oxygen vacancy near the a-HfO2/a-In2O3 interface (2.0 Å into the amorphous HfO2 from interface 1) was studied in HISS (remark: one site in one model; one charge is only metastable; includes a wider rearrangement of the stack; a lower structure may be missing; the same calculation in HSE06 missed its lab check), where its ε(+2/0) − E_VBM, a-In2O3 equals 4.04 eV.